DFT results

crystal; system; theory; remark; result
bare (0001)-oriented ruthenium surface; "Cl atom (bonded to 3 Ru of the surface; one of 2 alike) of the adsorbed product of the step SiH2Cl* → SiH2* + Cl* (earlier: SiH2Cl2 dissociates at its bond to Cl), surface concentration Γ = 0.99 nm⁻²"; RPBE ΔSCF on r2SCAN+rVV10 geometries; "its lab check passed, but had no case like this; two H had left the Si atom beforehand, which the equation doesn't show; the product may have lower forms"; core-level Cl 2p3/2 binding energy (from the Fermi level, calibrated to one measured line) 198.81 eV
Si(100)-(2×1), with one NH2 and one H on each dimer, and every NH2 on the same side of the row; "Cl atom (bonded to Al; accepting an H bond from N) of intact adsorbed AlMe2Cl, coverage 0.85 per nm²"; r2SCAN ΔSCF on r2SCAN+rVV10 geometries; its lab check passed, but had no case like this; core-level Cl 2p3/2 binding energy (from the vacuum level of the adsorbate-free surface, calibrated to one measured line) 202.75 eV
dried a-SiO₂ slab with a free OH coverage of 1.4 nm⁻² and strained Si exposed at the surface; "Cl atom (in Cl3Si; bonded to Si; one of 3 alike) of reacted SiHCl3 (split into Cl3Si (on O) and H (on Si)), surface concentration Γ = 0.69 nm⁻²"; PBEsol ΔSCF on r2SCAN+rVV10 geometries; "its lab check passed, but had no case like this; one small patch, and a learned potential made the glass; the surface is metastable, as it has a lower form; other products may be lower"; core-level Cl 2p3/2 binding energy (from the vacuum level of the adsorbate-free surface, calibrated to one measured line) 206.01 eV
HfO₂(1̄11) (monoclinic, hydroxylated, 2.3 terminal OH nm⁻² + 2.3 bridging OH nm⁻²); "Cl atom (bonded to Ti, and to Hf of the surface; one of 2 alike) of intact adsorbed TiCl4, surface concentration Γ = 0.76 nm⁻²"; PBEsol ΔSCF on r2SCAN+rVV10 geometries; "its lab check passed, but had no case like this; a bond of the surface opens"; core-level Cl 2p3/2 binding energy (from the vacuum level of the adsorbate-free surface, calibrated to one measured line) 203.88 eV
bare (110)-oriented molybdenum surface; "Cl atom (bonded to Si, and to Mo of the surface; one of 2 alike) of intact adsorbed Si(nPr)Cl3, surface concentration Γ = 0.89 nm⁻²"; RPBE ΔSCF on r2SCAN+rVV10 geometries; "its lab check passed, but had no case like this; at best metastable, as a reacted form is lower"; core-level Cl 2p3/2 binding energy (from the Fermi level, calibrated to one measured line) 200.55 eV
amorphous InGaZnO4 with 6.9 OH per nm²; Cl atom (bonded to In, and to In of the surface) of intact adsorbed InCl3, coverage 0.86 per nm²; HSE06 ΔSCF on r2SCAN+rVV10 geometries; "its lab check passed, but had no case like this; one small patch, and a learned potential made the glass; the surface is metastable, as it has a lower form; partly dissociated, with a bond stretched by over 18%; a bond of the surface opens"; core-level Cl 2p3/2 binding energy (from the vacuum level of the adsorbate-free surface, calibrated to one measured line) 203.68 eV
bare a-Al₂O₃; "Cl atom (in Cl3Hf; bonded to Hf; Cl-Hf 2.35 Å) of reacted HfCl4 (split into Cl3Hf (on Al and O) and Cl (on Al)), surface concentration Γ = 0.90 nm⁻²"; PBEsol ΔSCF on r2SCAN+rVV10 geometries; "its lab check passed, but had no case like this; one small patch, and a learned potential made the glass; other products may be lower"; core-level Cl 2p3/2 binding energy (from the vacuum level of the adsorbate-free surface, calibrated to one measured line) 204.98 eV
bare (111)-oriented iridium surface; "Cl atom (in Cl4Ta; bonded to Ta) of the adsorbed product of the step TaCl5 → TaCl4* + Cl*, surface concentration Γ = 0.98 nm⁻²"; r2SCAN ΔSCF on r2SCAN+rVV10 geometries; "its lab check passed, but had no case like this; the product may have lower forms"; core-level Cl 2p3/2 binding energy (from the Fermi level, calibrated to one measured line) 198.47 eV